Simulation summary

formula & space group & system & method & PBEsol rms displacement of Zn along one axis at 298 K [Å] \\
\hline
cubic TaZn2 & Fd-3m & element: Zn & PBEsol, harmonic & 0.072 \\